First-principles data

Q: What does LAK on r2SCAN geometries give for an O atom (bonded to 3 In and 1 Zn; 3.60 Å from the defect) at interstitial H (charge +1; as a hydroxyl; nearest metals Zn at 2.5 Å, In at 2.6 Å, In at 2.7 Å, In at 3.1 Å and Zn at 3.1 Å) in amorphous In-Zn mixed oxide with a molar In-to-Zn ratio of 2:1 (remark: such values missed their lab check; a learned potential made the glass; includes a lasting rearrangement of the glass)?
A: The quadrupole coupling C_Q of ¹⁷O is 2.22 MHz.

Task: estimate the r²SCAN result for an O atom (bonded to 1 In and 2 Ga; 2.90 Å from the defect) at interstitial H (charge -1; as H on metal; nearest metals In at 1.8 Å, In at 1.9 Å, Ga at 2.6 Å, Ga at 3.0 Å and Ga at 3.1 Å) in amorphous In-Ga mixed oxide with a molar In-to-Ga ratio of 1:2 (remark: such values missed their lab check; a learned potential made the glass; usually not the lowest form at this charge; includes a lasting rearrangement of the glass).
Answer: quadrupole coupling C_Q of ¹⁷O 5.25 MHz and field-gradient asymmetry η 0.76

Q: What does r²SCAN give for an O atom (bonded to 1 In and 2 Ga; 3.74 Å from the defect) at interstitial H (charge +1; as a hydroxyl; nearest metals In at 2.5 Å, In at 2.6 Å, In at 2.8 Å, In at 2.9 Å and Ga at 3.1 Å) in a-In–Ga–Zn–O with cation ratio In:Ga:Zn = 2:3:1 (remark: such values missed their lab check; a learned potential made the glass)?
A: The quadrupole coupling C_Q of ¹⁷O is 4.62 MHz and the field-gradient asymmetry η is 0.46.

Q: What does LAK on r2SCAN geometries give for an O atom (bonded to 2 In and 2 Ga; to 1 In and 2 Ga without the defect; 3.91 Å from the defect) at an O vacancy holding one H (charge -1; as H on metal; the missing O was bonded to 1 In and 2 Ga; nearest metals Ga at 2.0 Å, Ga at 2.2 Å, In at 2.3 Å, In at 2.8 Å and In at 3.5 Å) in amorphous In-Ga oxide (In:Ga = 1:1) (remark: such values missed their lab check; a learned potential made the glass; metals trap two of the electrons, and in HSE06 such forms are almost never as stable as charge +1; includes a lasting rearrangement of the glass)?
A: The quadrupole coupling C_Q of ¹⁷O is 2.98 MHz.